Calculated properties

Si–N bond cleavage by F⁻ in the silicon nitride cluster model Si(NHSiH₃)₃-NH₂ in aqueous solution (microsolvated by 3 extra waters, 1 mol/L etchant, associative route) was studied in ωB97M-V/SMD//B3LYP-D4 (remark: this method missed its lab check), where its electronic energy of the product complex relative to the separated reactants equals -96.7 kJ/mol.

Within ωB97M-V/SMD//B3LYP-D4, the aqueous cleavage of the Si-O bond of Si(OSiH3)2(OH)-OSiH3 (a cluster model of SiO2) by HF with acetic acid (3 further explicit waters, etchant at 1 mol/L, its parts already together, associative path) (remark: this method missed its lab check) is found to have an electronic energy of the product complex relative to the separated reactants of -51.9 kJ/mol.

the aqueous cleavage of the Si-N bond of SiF3-N(SiH3)2 (a cluster model of silicon nitride) by HF with H3O⁺ (3 further explicit waters, etchant at 1 mol/L, its parts already together, associative path) was studied in ωB97M-V/SMD//B3LYP-D4 (remark: this method missed its lab check), where its electronic energy of the product complex relative to the separated reactants equals -108.1 kJ/mol.

Within ωB97M-V/SMD//B3LYP-D4, the aqueous cleavage of the Si-O bond of Si(OH)3-OSiH3 (a cluster model of SiO2) by NH2OH (by its O) (3 further explicit waters, etchant at 1 mol/L, associative path) (remark: this method missed its lab check) is found to have an electronic energy of the product complex relative to the separated reactants of -16.7 kJ/mol.

the hydrolysis of the Si–C bond of Si(OSiH₃)(OH)₂-CH₃ (a low-k organosilicate cluster model) in aqueous solution (3 additional explicit water molecules, pure water, associative mechanism) was studied in ωB97M-V/SMD//B3LYP-D4 (remark: this method missed its lab check), where its electronic energy of the product complex relative to the separated reactants equals -117.7 kJ/mol.

Within ωB97M-V/SMD//B3LYP-D4, the aqueous cleavage of the Zn-O bond of Zn(OH)(H2O)2-OZn(OH)(H2O)2 (a cluster model of an oxide of In, Ga, Zn or Sn, such as IGZO or ITO) by two HF (1 M pre-complexed etchant, +3 explicit H2O, new metal-ligand bond forms first) (remark: this method missed its lab check; includes the metal's uptake of water; the metal may hold too few waters; forms with a further bridge, which can be much lower, were left out) is found to have an electronic energy of the product complex relative to the separated reactants of -144.0 kJ/mol.

the aqueous cleavage of the Si-Si bond of Si(AsH2)(SiH3)(OH)-SiH3 (a cluster model of silicon with arsenic) by OH⁻ (microsolvated by 3 extra waters, 1 mol/L etchant, associative route) was studied in ωB97M-V/SMD//B3LYP-D4 (remark: this method missed its lab check), where its electronic energy of the product complex relative to the separated reactants equals -163.3 kJ/mol.

the Sn-O bond-breaking reaction in aqueous etching of Sn silicate by the F⁻ ion (cluster model Sn(OH)₃-OSi(OH)₃) (microsolvated by 3 extra waters, 1 mol/L etchant, metal binds the entering ligand first) was studied in ωB97M-V/SMD//B3LYP-D4 (remark: this method missed its lab check; includes the metal's uptake of water; the metal may hold too few waters; forms with a further bridge, which can be much lower, were left out), where its electronic energy of the product complex relative to the separated reactants equals -132.1 kJ/mol.

Within ωB97M-V/SMD//B3LYP-D4, OH⁻-induced Si–Si cleavage of SiH(SiH₃)₂-SiH₃ in water (cluster model for Si) (microsolvated by 3 extra waters, 1 mol/L etchant, associative route) (remark: this method missed its lab check) is found to have an electronic energy of the product complex relative to the separated reactants of -112.0 kJ/mol.

the reaction in water in which HF, acting with acetic acid, cleaves the Si–Ge bond of a Si(GeH₃)(OH)₂-GeH₃ cluster used to model SiGe (associative mechanism, 3 additional explicit waters, preformed etchant complex at 1 mol/L) was studied in ωB97M-V/SMD//B3LYP-D4 (remark: this method missed its lab check), where its electronic energy of the product complex relative to the separated reactants equals -151.6 kJ/mol.

Within ωB97M-V/SMD//B3LYP-D4, the cleavage of the In–As bond by HBr in water for the InCl₂(H₂O)-AsH₂ cluster model of InAs (1 M pre-complexed etchant, +3 explicit H2O, new metal-ligand bond forms first) (remark: this method missed its lab check; includes the metal's uptake of water; the metal may hold too few waters) is found to have an electronic energy of the product complex relative to the separated reactants of -65.9 kJ/mol.

the Si-N cleavage reaction in silicon nitride wet etching by aqueous OH⁻ (model cluster Si(NHSiH₃)₂(NH₂)-NHSiH₃) (microsolvated by 3 extra waters, 1 mol/L etchant, associative route) was studied in ωB97M-V/SMD//B3LYP-D4 (remark: this method missed its lab check), where its electronic energy of the product complex relative to the separated reactants equals -95.0 kJ/mol.

Within ωB97M-V/SMD//B3LYP-D4, OH⁻-mediated Si–Ge bond scission in the SiGe model cluster SiH(SiH₃)₂-GeH₃ in water (microsolvated by 3 extra waters, 1 mol/L etchant, associative route) (remark: this method missed its lab check) is found to have an electronic energy of the product complex relative to the separated reactants of -96.3 kJ/mol.

aqueous-phase Ge–F hydrolysis of Ge(OH)₃-F by H2O (3 additional explicit water molecules, pure water, associative mechanism) was studied in ωB97M-V/SMD//B3LYP-D4 (remark: this method missed its lab check), where its electronic energy of the product complex relative to the separated reactants equals -32.3 kJ/mol.

aqueous-phase rupture of the Si–O linkage by H2O, facilitated by H₃PO₄, in titanium silicate modeled as the cluster Si(OH)₃-OTi(OH)₃ (microsolvated by 3 extra waters, 1 mol/L etchant, associative route) was studied in ωB97M-V/SMD//B3LYP-D4 (remark: this method missed its lab check; includes the metal's uptake of water; the metal may hold too few waters; forms with a further bridge, which can be much lower, were left out), where its electronic energy of the product complex relative to the separated reactants equals -41.0 kJ/mol.

the aqueous cleavage of the Si-N bond of Si(NH2)3-NHSiF3 (a cluster model of silicon nitride) by water (helped by H3PO4) (3 further explicit waters, etchant at 1 mol/L, associative path) was studied in ωB97M-V/SMD//B3LYP-D4 (remark: this method missed its lab check), where its electronic energy of the product complex relative to the separated reactants equals -173.2 kJ/mol.

Within ωB97M-V/SMD//B3LYP-D4, the aqueous cleavage of the Si-O bond of Si(OSiH3)2(CH3)-OSiH3 (a cluster model of a low-k organosilicate) by HF with acetic acid (3 further explicit waters, etchant at 1 mol/L, its parts already together, associative path) (remark: this method missed its lab check) is found to have an electronic energy of the product complex relative to the separated reactants of -42.9 kJ/mol.

Within ωB97M-V/SMD//B3LYP-D4, the aqueous cleavage of the Sn-O bond of Sn(OH)3-OSn(OH)3 (a cluster model of SnO2) by HF2⁻ (3 further explicit waters, etchant at 1 mol/L, a path on which the metal first binds the new group) (remark: this method missed its lab check; includes the metal's uptake of water; the metal may hold too few waters; forms with a further bridge, which can be much lower, were left out) is found to have an electronic energy of the product complex relative to the separated reactants of -188.0 kJ/mol.

the etch reaction of Si(OH)₃-SiH₃ with NH₄⁺/F⁻ (silicon cluster model, Si-Si bond breaking, aqueous) (associative mechanism, 3 additional explicit waters, preformed etchant complex at 1 mol/L) was studied in ωB97M-V/SMD//B3LYP-D4 (remark: this method missed its lab check), where its electronic energy of the product complex relative to the separated reactants equals -145.2 kJ/mol.

the aqueous cleavage of the Si-As bond of Si(OH)3-AsH2 (a cluster model of arsenic-doped silicon) by OH⁻ (microsolvated by 3 extra waters, 1 mol/L etchant, associative route) was studied in ωB97M-V/SMD//B3LYP-D4 (remark: this method missed its lab check), where its electronic energy of the product complex relative to the separated reactants equals -150.6 kJ/mol.

Within ωB97M-V/SMD//B3LYP-D4, the aqueous cleavage of the Si-O bond of Si((CH2)3NH2)(OH)2-OSiH3 (a cluster model of a low-k film or a silane's monolayer) by water (3 further explicit waters, in pure water, associative path) (remark: this method missed its lab check) is found to have an electronic energy of the product complex relative to the separated reactants of -38.1 kJ/mol.

the aqueous cleavage of the Ge-O bond of Ge(OH)2F-OSiH3 (a cluster model of SiGe's oxide) by HF with H3O⁺ (3 further explicit waters, etchant at 1 mol/L, its parts already together, associative path) was studied in ωB97M-V/SMD//B3LYP-D4 (remark: this method missed its lab check), where its electronic energy of the product complex relative to the separated reactants equals -62.6 kJ/mol.

the aqueous cleavage of the Si-N bond of Si(NHSiH3)3-NH2 (a cluster model of silicon nitride) by water (helped by acetic acid) (microsolvated by 3 extra waters, 1 mol/L etchant, associative route) was studied in ωB97M-V/SMD//B3LYP-D4 (remark: this method missed its lab check), where its electronic energy of the product complex relative to the separated reactants equals -120.3 kJ/mol.